1. ZrSnS2Se2 [C2/m], sheet, 3 layers: rVV10 (remark: doubtful: the cells may differ in a second way, such as a distortion that only some of them made, so their differences needn't come from the stated change) computed band gap 0.0 eV
2. Sn8AgAu6 [R-3]: N12 computed band gap 0.0 eV
3. Li4NaNBr2 [R-3m], (11-20) facet, 3.8 Å thin film: r²SCAN+D3(BJ)-ATM computed band gap 1.4 eV
4. Ca3Ir2Zn3 [Cmcm], (001) surface, 7.4 Å film: HSE06 computed band gap 0.0 eV
5. KFeCl3 [C2/m]: HSE06 computed band gap 2.6 eV
6. AlAu6Ag2 [Immm]: HSE06 computed band gap 0.0 eV
7. Ag2Au6Mn [C2/m]: HSE06 computed band gap 0.0 eV
8. Sc3S2 [R-3m], (11-20) surface, 3.6 Å film: HISS computed band gap 0.0 eV
9. IrThSi3 [I4mm], (100) facet, 6.4 Å thin film: HSEsol computed band gap 0.0 eV; vs experiment: bulk IrThSi3 (tI10, I4mm): band gap 0 eV (a metal, no gap)
10. CaZnGa3 [I4mm]: HSE06 computed band gap 0.0 eV
11. GaNiZr4 [P4/mcc]: PBEsol computed band gap 0.0 eV
12. hexagonal zirconium monoxide [P-62m], (10-10) facet, 16.7 Å thin film: HSE06 computed band gap 0.0 eV